We ran DFT (PBEsol) on Au2Ag3In5Sn2 in Cm (+2% biaxial strain in the (001) plane, other dimensions held) and found that its density of states N(E) averaged over approximately E$_{F}$ ± 0.4 eV is 0.377 states/eV per atom.
When LaAl$_{3}$C$_{3}$ (lanthanum aluminum carbide) in P6$_{3}$/mmc, hexagonal (under 9 GPa pressure) is calculated with DFT (PBEsol), the density of states N(E) averaged over approximately E$_{F}$ ± 0.4 eV is 0.206 states/eV per atom.
When Re4S3Te5 in P3m1 is calculated with DFT-LDA, the density of states N(E) averaged over approximately E$_{F}$ ± 0.4 eV is 0.682 states/eV per atom.
We ran DFT-LDA on As$_{3}$Ga$_{3}$N$_{4}$Sb$_{2}$ in P3m1, trigonal (under 2 GPa pressure) and found that its density of states N(E) averaged over approximately E$_{F}$ ± 0.4 eV is 0.330 states/eV per atom.
We ran DFT (PBE) on ordered Ge$_{0.5}$Si$_{4.5}$C in P3m1, trigonal ((0001) in-plane biaxial strain of +1.5%) and found that its density of states N(E) averaged over approximately E$_{F}$ ± 0.4 eV is 0.080 states/eV per atom, its energy relative to the unstrained structure is 4.286 meV atom⁻¹ and its average in-plane normal stress (+ tensile, − compressive) is 2.715 GPa.
We ran DFT (PBE) on ordered W$_{0.375}$Mo$_{0.625}$N in Cm, monoclinic ((001) in-plane biaxial strain of +2%) and found that its density of states N(E) averaged over approximately E$_{F}$ ± 0.4 eV is 0.377 states/eV per atom.
We ran r2SCAN meta-GGA on Nb$_{2}$ZrN$_{3}$ (niobium zirconium nitride) in P2/m, monoclinic (at the lattice parameters of Hf$_{2}$ZrN$_{3}$) and found that its density of states N(E) averaged over approximately E$_{F}$ ± 0.4 eV is 0.437 states/eV per atom.
When CuNiSe$_{2}$ (copper nickel selenide) in P3m1, trigonal ((0001) in-plane biaxial strain of -2%) is calculated with DFT (PBEsol), the density of states N(E) averaged over approximately E$_{F}$ ± 0.4 eV is 0.514 states/eV per atom, the energy relative to the unstrained structure is 7.513 meV atom⁻¹ and the average in-plane normal stress (+ tensile, − compressive) is -3.304 GPa.
We ran PBE+D3(BJ) on ordered TaMoS$_{2.5}$Se$_{1.5}$ in Pm, monoclinic (+1% (001) biaxial strain, out-of-plane dimension fixed) (remark: doubtful) and found that its density of states N(E) averaged over approximately E$_{F}$ ± 0.4 eV is 0.453 states/eV per atom.
When MoSiO$_{4}$ in Cmmm, orthorhombic (at the lattice parameters of MoGeO$_{4}$) is calculated with DFT-LDA, the density of states N(E) averaged over approximately E$_{F}$ ± 0.4 eV is 0.408 states/eV per atom and the maximum local spin moment is 0.586 Bohr magnetons.
When MoSTe in P3m1, trigonal (+1.5% (0001) biaxial strain, out-of-plane dimension fixed) is calculated with rev-vdW-DF2, the density of states N(E) averaged over approximately E$_{F}$ ± 0.4 eV is 0.128 states/eV per atom.
We ran rev-vdW-DF2 on intermetallic Pd$_{4}$Au$_{3}$Ag$_{2}$Sn$_{3}$ in P$\bar{3}$m1, trigonal ((11$\bar{2}$0) in-plane biaxial strain of -2.4%) and found that its density of states N(E) averaged over approximately E$_{F}$ ± 0.4 eV is 0.396 states/eV per atom.
We ran DFT (PBEsol) on TaC (tantalum carbide) in P6$_{3}$mc, hexagonal and found that its density of states N(E) averaged over approximately E$_{F}$ ± 0.4 eV is 0.383 states/eV per atom.
When intermetallic FePt$_{3}$ in P4/mmm, tetragonal ((001) in-plane biaxial strain of +0.5%) is calculated with DFT (PBEsol), the density of states N(E) averaged over approximately E$_{F}$ ± 0.4 eV is 0.947 states/eV per atom, the maximum local spin moment is 3.233 Bohr magnetons, the energy relative to the unstrained structure is 0.687 meV atom⁻¹ and the average in-plane normal stress (+ tensile, − compressive) is 1.507 GPa. Experimentally, unstrained FePt3 (Pm-3m) has an ordered moment of 3.3 μB (for Fe).
We ran SCAN on Mo3ReS8 in P-6m2, no. 187 (at 0.5 GPa) and found that its density of states N(E) averaged over approximately E$_{F}$ ± 0.4 eV is 0.236 states/eV per atom.
When simple cubic Ge in Pm-3m is calculated with DFT-LDA, the density of states N(E) averaged over approximately E$_{F}$ ± 0.4 eV is 0.451 states/eV per atom and the highest Gamma-point phonon wavenumber of the calculated cell is 137.3 1/cm.
When RuCo$_{2}$NiSi$_{8}$ (ruthenium cobalt nickel silicide) in P4/mmm, tetragonal is calculated with revPBE, the density of states N(E) averaged over approximately E$_{F}$ ± 0.4 eV is 0.352 states/eV per atom.
We ran PBEsol+SOC on La$_{3}$Pt$_{3}$As$_{4}$ (lanthanum platinum arsenide) in I$\bar{4}$3d, cubic and found that its density of states N(E) averaged over approximately E$_{F}$ ± 0.4 eV is 0.804 states/eV per atom.
When NbW$_{3}$S$_{3}$Se$_{5}$ in Cm, monoclinic (uniaxial [001] strain of -1.5%) is calculated with GFN1-xTB (tight binding), the density of states N(E) averaged over approximately E$_{F}$ ± 0.4 eV is 0.305 states/eV per atom, the energy relative to the unstrained structure is 1.977 meV atom⁻¹ and the longitudinal stress in uniaxial tension (+) or compression (−) is -2.424 GPa.
We ran rVV10 on Hf$_{3}$Ta$_{3}$Al$_{2}$C$_{4}$ (hafnium tantalum aluminum carbide) in P3m1, trigonal and found that its density of states N(E) averaged over approximately E$_{F}$ ± 0.4 eV is 0.296 states/eV per atom.
When A7 Sb is calculated with MS2 (remark: doubtful), the density of states N(E) averaged over approximately E$_{F}$ ± 0.4 eV is 0.171 states/eV per atom.
We ran rev-vdW-DF2 on PbGeCSi in P3m1, trigonal (under 1.5 GPa pressure) and found that its density of states N(E) averaged over approximately E$_{F}$ ± 0.4 eV is 0.206 states/eV per atom.
We ran PBE+D3(BJ) on ordered HfS$_{1.2}$Se$_{0.4}$Te$_{0.4}$ in Cm, monoclinic (remark: doubtful) and found that its density of states N(E) averaged over approximately E$_{F}$ ± 0.4 eV is 0.130 states/eV per atom.
We ran DFT (PBE) on HfTi2N3 in C2/m (-3% biaxial strain in the (001) plane) and found that its density of states N(E) averaged over approximately E$_{F}$ ± 0.4 eV is 0.375 states/eV per atom, its energy relative to the unstrained structure is 32.62 meV atom⁻¹ and its average in-plane normal stress (+ tensile, − compressive) is -17.58 GPa.
We ran DFT (PBE) on Ir$_{3}$Ni$_{5}$Ge$_{2}$Si$_{6}$ in Pm, monoclinic ((001) in-plane biaxial strain of +2%) and found that its density of states N(E) averaged over approximately E$_{F}$ ± 0.4 eV is 0.320 states/eV per atom, its energy relative to the unstrained structure is 8.259 meV atom⁻¹ and its average in-plane normal stress (+ tensile, − compressive) is 4.767 GPa.
When ordered Hf$_{0.5}$Zr$_{0.5}$NbO$_{4}$ in Pmm2, orthorhombic ((001) in-plane biaxial strain of +2.25%) is calculated with AM05 (remark: doubtful: the average over energy may be far from the value at the Fermi level itself, and can even change the other way), the density of states N(E) averaged over approximately E$_{F}$ ± 0.4 eV is 0.500 states/eV per atom.
When intermetallic Cd$_{3}$Ga$_{8}$ in Immm, orthorhombic is calculated with DFT (PBEsol) (remark: doubtful: it relaxed to a cell whose proportions differ from the given one's by over 8%), the density of states N(E) averaged over approximately E$_{F}$ ± 0.4 eV is 0.359 states/eV per atom.
We ran DFT (PBE) on Mg3CdNi2Te6 in Pm and found that its density of states N(E) averaged over approximately E$_{F}$ ± 0.4 eV is 0.542 states/eV per atom, its spin polarisation near the Fermi level is -18.01 % and its maximum local spin moment is 0.702 Bohr magnetons.
When B2 MnZn in Pm-3m (+1.6% biaxial strain in the (001) plane, other dimensions held) is calculated with DFT (PBE), the density of states N(E) averaged over approximately E$_{F}$ ± 0.4 eV is 0.602 states/eV per atom, the highest Gamma-point phonon wavenumber of the calculated cell is 225.5 1/cm, the maximum local spin moment is 3.406 Bohr magnetons, the energy relative to the unstrained structure is 4.037 meV atom⁻¹ and the average in-plane normal stress (+ tensile, − compressive) is 2.848 GPa. Experiment gives unstrained Mn0.50Zn0.50 (alloy, β1, CsCl type, Pm-3m) an ordered moment of 3.4 μB (for Mn, canted, total Mn moment, neutron diffraction).
When CoNi$_{3}$Si$_{8}$ (cobalt nickel silicide) in Cmmm, orthorhombic (uniaxial ε_[001] = +2%, ε$_{⊥}$ = 0) is calculated with DFT (PBE), the density of states N(E) averaged over approximately E$_{F}$ ± 0.4 eV is 0.226 states/eV per atom, the energy relative to the unstrained structure is 3.971 meV atom⁻¹ and the longitudinal stress in uniaxial tension (+) or compression (−) is 4.841 GPa.
When ordered PdTe$_{0.5}$Se$_{1.5}$ in P2$_{1}$, monoclinic (uniaxial [001] strain of +0.5%) is calculated with DFT (PBE), the density of states N(E) averaged over approximately E$_{F}$ ± 0.4 eV is 0.564 states/eV per atom.
When HfZrTiN$_{3}$ (hafnium zirconium titanium nitride) in P$\bar{6}$m2, hexagonal is calculated with DFT (PBE), the density of states N(E) averaged over approximately E$_{F}$ ± 0.4 eV is 0.304 states/eV per atom.